Calculated properties

According to HSE, monoclinic K2NaIF2 (space group P21/m) has a calculated min. direct gap of 4.54 eV. At the r²SCAN+U level, KCo3TeO8 (space group R-3m) (no spin) shows a formation energy of -1.30 eV/atom. At the GGA-PBE level, trigonal LiCoPdF6 (space group P-31c) shows a formation energy of -1.84 eV/atom. At the r²SCAN+rVV10 level, Ba2Rh4GaSb (space group P-3m1) shows a net magnetization of 0.00 μ_B/atom. According to r²SCAN+rVV10, tetragonal K2OsO2Cl4 (space group I4/mmm) has a formation energy of -1.52 eV/atom. According to r²SCAN+rVV10, RbSb (space group Cmmm) has a net magnetization of 0.00 μ_B/atom. According to r²SCAN, trigonal LiLaTe2 (space group P3m1) has a V/N of 35.0 Å³/atom. At the HSE level, orthorhombic lead chloride iodide (space group Pnma) shows a calculated min. direct gap of 3.61 eV. At the the calculation of magnetocrystalline anisotropy (cubic symmetry alone, to second order) level, cubic rubidium hexafluoromanganate(IV) (space group Fm-3m) shows a self-consistent r2SCAN magnetocrystalline anisotropy constant K of 0.00 MJ/m³, an E_MCA per magnetic atom (self-consistent r2SCAN+SOC) of 0.000 meV, a μ0H_a (r2SCAN, self-consistent) of 0.0 T, an upper bound on (BH)_max from self-consistent r2SCAN of 0 kJ/m³ and a dimensionless magnetic hardness calculated self-consistently with r²SCAN of 0.00. At the GGA-PBE level, CaLa3Mn3I (space group R-3m) shows a largest atom-resolved magnetic moment of 3.78 μB, a net magnetization of 0.53 T, an abs(P(E_F)) of 53 % and an energetic preference for ferromagnetism over the lowest-lying alternative ordering of 47 meV per magnetic atom. According to r²SCAN+U, BeMnSiO4 (space group I-4) has a crystal density of 3.46 g/cm^3. At the HSE level, orthorhombic SrSnO3 (space group Pnma) shows a calculated E_g of 3.53 eV. Experimentally, SrSnO3 (Pnma) has a band gap of 4.16 eV.